Calculations on the reaction Ta(NH3)Cp(CO)2* → TaCp(CO)2* + NH3* on N-terminated ε-TaN(10-11) with RPBE//rev-vdW-DF2 (remark: this method puts whole depositions too far uphill; a bond is so stretched that an adsorbate may be little more than its pieces; a pose with a barely broken bond is lower) yield a reaction energy (each species adsorbed separately) of -1.04 eV.
With DFT-r2SCAN, we obtain for a Zn atom (bonded to 4 O; 3.83 Å from the defect) at an O vacancy holding one H (charge -1; as H on metal; the missing O was bonded to 3 Ga; nearest metals In at 1.6 Å, Zn at 1.7 Å, In at 2.6 Å, Ga at 2.7 Å and Zn at 3.9 Å) in amorphous multicomponent oxide with In, Ga and Zn cations in a mole ratio of 1:2:1 (remark: not checked against measurements; a learned potential made the glass; metals trap two of the electrons, and in HSE06 such forms are almost never as stable as charge +1; without the cell's charged background, about 0.2 eV higher per unit of positive charge; with the core hole its sign may differ) an initial-state Zn 1s binding-energy shift (relative to its element's mean in the defect-free film) of 0.44 eV and an initial-state Zn 1s binding-energy shift (relative to the same atom without the defect) of 0.28 eV.
Calculations on a Zn atom (bonded to 4 O; 3.69 Å from the defect) at interstitial H (charge -1; as a hydroxyl; nearest metals Zn at 2.6 Å, In at 2.7 Å, In at 2.7 Å, Zn at 2.9 Å and In at 2.9 Å) in amorphous multicomponent oxide with In, Ga and Zn cations in a mole ratio of 2:1:2 with LAK on r2SCAN geometries (remark: such values missed their lab check; a learned potential made the glass; it may ionize in a larger cell; metals trap two of the electrons, and in HSE06 such forms are almost never as stable as charge +1) yield a quadrupole coupling C_Q of ⁶⁷Zn of -21.9 MHz.
With r2SCAN with semicore states, we obtain for an O atom (bonded to 2 In and 2 Zn at 1.90 to 2.21 Å) in amorphous InGaZnO4 (cooled at 3 K/ps) (defect-free, quenched sample 7) (remark: such values missed their lab check; a learned potential made the glass) a quadrupole coupling C_Q of ¹⁷O of -2.77 MHz.
With DFT-HSE06, we obtain for the (Ge_Ga + H_i) complex in GaN (ground-state structure at each charge state q) (remark: the pair may not be bound; not checked against measurements) a lowest principal value of the elastic dipole (positive if it expands the crystal) (charge +2, Fermi level at the valence band top) of 7.4 eV, a middle principal value of the elastic dipole (positive if it expands the crystal) (charge +2, Fermi level at the valence band top) of 8.8 eV and a highest principal value of the elastic dipole (positive if it expands the crystal) (charge +2, Fermi level at the valence band top) of 9.5 eV.
With RPA+rSE@PBEsol//r2SCAN+rVV10, we obtain for H2S on mono-Cl-terminated Si(100)-(2×1), both dimer atoms carrying one Cl each (non-dissociative adsorption, θ = 0.85 nm⁻²) (remark: not checked against measurements) an adsorption energy (negative if bound) of -0.17 eV.
Calculations on the gas-phase EI fragmentation COBr2 + e⁻ → [COBr]⁺ + Br + 2e⁻ with PBE0-D3(BJ)//ωB97X-D3(BJ) (remark: not checked against measurements) yield a thermochemical threshold energy at 0 K of 10.86 eV.
With PBE0-D3(BJ)/SMD//B3LYP-D4, we obtain for the aqueous cleavage of the Ge-O bond of GeH2(SiH3)-OH (a cluster model of SiGe) by OH⁻ (3 additional explicit water molecules, 1 M etchant, associative mechanism) (remark: this method missed its lab check) a Gibbs energy of the reactant complex relative to the separated reactants (25 °C) of 9.8 kJ/mol, a Gibbs energy of the first transition state relative to the separated reactants (Ge-O forms and H transfer, 25 °C) of 40.8 kJ/mol, a Gibbs energy of the intermediate relative to the separated reactants (adduct, 25 °C) of 34.7 kJ/mol, a Gibbs energy of the second transition state relative to the separated reactants (Ge-O breaks and H transfer, 25 °C) of 39.8 kJ/mol and a Gibbs energy of the product complex relative to the separated reactants (25 °C) of 12.7 kJ/mol.